DFT results

rev-vdW-DF2 run on α-cristobalite SiO2(101) with 4.9 single silanols per nm², band of the rock of CH3 bonded to N (the 2nd highest in wavenumber of 3 such; 3 modes per cell) at the reacting site after the step B-O-H* + Hf(NMe2)4 → B-O-Hf(NMe2)3* + HNMe2 (earlier: BCl3 binds at O-H and loses Cl as HCl, then H2O replaces the grafted group's Cl with OH, releasing HCl (twice)), 1.6 nm² cell (remark: such values missed their lab check in r2SCAN+rVV10; the product may have lower forms) finished: harmonic vibrational frequency (intensity-weighted average) = 1117 cm⁻¹